HSE06 on r2SCAN geometries run on amorphous In-Ga-Zn oxide (In:Ga:Zn = 1:3:6), O atom (bonded to 1 Ga and 2 Zn; 3.16 Å from the defect) at an O vacancy (charge +2; the missing O was bonded to 1 In and 2 Zn; nearest metals In at 2.3 Å, Zn at 2.6 Å, Zn at 2.9 Å, Zn at 2.9 Å and Zn at 3.1 Å) (remark: such values missed their lab check; a learned potential made the glass) finished: C_Q (e²qQ/h) of ¹⁷O = 6.32 MHz
RPBE//rev-vdW-DF2 run on the reaction SiCl3N(CH3)2* → N(CH3)2* + SiCl3* on Si-terminated Mo5Si3(110) (remark: only an estimate, as no saddle converged; further bonds break past the saddle; the reactant is unbound in this method, so this means little) finished: activation energy from the adsorbed reactant = 1.05 eV
PBEsol ΔSCF on r2SCAN geometries run on monoclinic HfO2 [P21/c], interstitial Hf, charge +2, atom: O with 4 Hf at 2.11 to 2.22 Å, 2.1 Å from the defect (remark: such values missed their lab check) finished: O 1s binding energy shift with respect to the corresponding site in the pristine bulk = 0.85 eV, O 1s XPS chemical shift vs. the mean of all oxygen sites in the defect-free crystal = 0.61 eV
DFT-r2SCAN run on InGaZnO₄ (amorphous, low density, 4.75 g/cm³), Ga atom (bonded to 4 O; 2.78 Å from the defect) at interstitial H (charge -1; as H on metal; nearest metals In at 1.8 Å, Ga at 2.8 Å, In at 3.1 Å, In at 3.1 Å and Zn at 3.2 Å) (remark: not checked against measurements; a learned potential made the glass; usually not the lowest form at this charge; without the cell's charged background, about 0.2 eV higher per unit of positive charge; with the core hole its sign may differ) finished: initial-state gallium 1s core-electron binding energy minus its mean value in the film without defects = -0.65 eV, Ga 1s BE shift (initial state only, same atom, defective minus pristine) = -0.53 eV
PBEsol on HSE06 geometries run on wurtzite zinc oxide [P6₃mc, hexagonal], Al(Zn)–V(Zn) center, charge 0, spin 1/2, about C1 symmetry, nucleus: Zn with 4 O at 1.94 to 2.00 Å, 2.0 Å from the atom with the most spin finished: eQV_zz/h (⁶⁷Zn) = 12.6 MHz, site spin magnetisation (Voronoi-cell integration) = 0.013 electrons
ωB97M-V//r2SCAN+rVV10 run on amorphous SiO₂ with 4.1 OH/nm², reaction O-H* + Ru(PhEt)(Et-chd) → O-Ru(Et-chd)(PhEt·H)* (Ru(PhEt)(Et-chd) = (1-ethyl-1,4-cyclohexadiene)(ethylbenzene)ruthenium), 1.45 nm² cell (remark: r2SCAN+rVV10 missed its lab check on barriers; a lower path may exist; an approximate top, which may be no true saddle; one patch of a glass that a learned potential made; the slab has a lower form) finished: ΔE‡ relative to the separated reactants = 0.05 eV
HSE06 on r2SCAN geometries run on amorphous indium gallium oxide with an atomic In:Ga ratio of 3:1, O atom (bonded to 4 In at 2.16 to 2.30 Å), defect-free, quenched sample 3 (remark: such values missed their lab check; a learned potential made the glass) finished: C_Q (e²qQ/h) of ¹⁷O = 1.63 MHz
PBEsol ΔSCF on r2SCAN+rVV10 geometries run on Ru(0001)-(2×2) with 0.25 ML of O in hcp sites, surface O atom (bonded to 3 Ru, and to Al of the adsorbate; 0.2 Å above the adsorbate-free surface's top heavy atom) beside reacted AlMe3 (split into C2H6Al (on O and Ru) and CH3 (on Ru)), coverage 0.99 per nm² (remark: its lab check passed, but had no case like this; other products may be lower) finished: O 1s BE (vs. EF, one-point calibration to experiment) = 530.90 eV
RPBE run on face-centered cubic rhodium, V(Rh), in the lowest form on its migration path (remark: the same calculation in PBEsol missed its lab check) finished: relaxation volume = -4.9 Å³
DFT-r2SCAN run on β-silicon nitride [P6₃/m, hexagonal], Ge(Si)–O(N) center, charge -1, on the N site with 3 Si at 1.73 Å finished: Si Bader charge averaged over 2 atoms located 3.3 Å from the center of the defect = 3.11 e, N Bader charge averaged over 2 atoms located 3.5 Å from the center of the defect = -2.33 e, Bader partial charge q on one nitrogen atom lying 3.6 Å from the defect center = -2.33 e, N Bader charge averaged over 2 atoms located 4.1 Å from the center of the defect = -2.34 e, Bader partial charge q on one nitrogen atom lying 4.3 Å from the defect center = -2.34 e
r2SCAN+rVV10 run on H-terminated GaN(0001) apart from the reaction site, reaction SiH4(g) + NH2* → NH(SiH3)* + H2(g) (exchange with a surface group; the two bonds swap partners) at a surface Ga atom, H on three top atoms in four, a neighbouring Ga bears H, 1.05 nm² cell (remark: the surface rearranged as it relaxed) finished: length of the newly formed Si-N bond in the product = 1.69 angstrom
r2SCAN+rVV10 run on amorphous TiO₂ with 4.1 OH/nm², reaction O-H* + Mo(NtBu)2(NMe2)2 → O-Mo(NtBu)(NHtBu)(NMe2)2* (Mo(NtBu)2(NMe2)2 = bis(tert-butylimido)bis(dimethylamido)molybdenum), 1.46 nm² cell (remark: this method missed its lab check on barriers; one patch of a glass that a learned potential made) finished: transition-state energy relative to the adsorbed state = 0.31 eV, ΔE‡ relative to the separated reactants = -1.56 eV
HSE06 ΔSCF on r2SCAN+rVV10 geometries run on clean Si(100)-p(2×2) surface with asymmetric dimers, surface Si atom (bonded to 3 Si, and to Br and Ti of the adsorbate; 0.6 Å below the adsorbate-free surface's top heavy atom; one of 2 alike) beside reacted TiBr4 (split into Br3Ti (on Si) and Br (on Si)), coverage 0.85 per nm² (remark: its lab check passed, but had no case like this; other products may be lower) finished: Si 2p3/2 core-electron binding energy (CEBE) from the adsorbate-free substrate's vacuum level on a scale anchored to one measured line = 105.15 eV, Si 2p3/2 chemical shift referenced to the substrate's own Si 2p3/2 line = 0.85 eV
ωB97X-D3(BJ) run on reactant complex of the gas-phase ligand exchange Ir(acac)(CO)2 + Al(CH3)2Cl → IrCl(CO)2 + Al(acac)(CH3)2, singlet; acac: acetylacetonate finished: aluminum–oxygen distance for the bond that the reaction forms = 1.97 angstrom, Mayer bond order of the Al–O bond formed in the reaction = 0.45
r2SCAN ΔSCF on r2SCAN+rVV10 geometries run on clean Ge(100)-p(2×2) surface with asymmetric dimers, surface Ge atom (bonded to 3 Ge, and to Hf of the adsorbate; 0.2 Å below the adsorbate-free surface's top heavy atom; one of 2 alike) beside the adsorbed product of the step Hf(NEtMe)4 → Hf(NEtMe)3* + NEtMe*, coverage 0.78 per nm² (remark: its lab check passed, but had no case like this; a 3p hole stands in for the 3d one; the product may have lower forms) finished: Ge 3d5/2 core-electron binding energy (CEBE) from the adsorbate-free substrate's vacuum level on a scale anchored to one measured line = 33.38 eV, Ge 3d5/2 chemical shift referenced to the substrate's own Ge 3d5/2 line = -0.42 eV, Ge 3d5/2 CLS in the initial-state approximation, relative to the substrate peak = -0.38 eV, core-hole screening contribution to the Ge 3d5/2 BE shift relative to the substrate signal = -0.04 eV
scalar-relativistic r2SCAN run on an isolated pair of neutral O and Fe atoms, lowest electronic state found, spin-unrestricted finished: number of excess majority-spin electrons at a distance of 0.4 Å = 2, number of excess majority-spin electrons at a distance of 0.45 Å = 2, number of excess majority-spin electrons at a distance of 0.5 Å = 2, number of excess majority-spin electrons at a distance of 0.6 Å = 2, number of excess majority-spin electrons at a distance of 0.7 Å = 2, number of excess majority-spin electrons at a distance of 0.8 Å = 2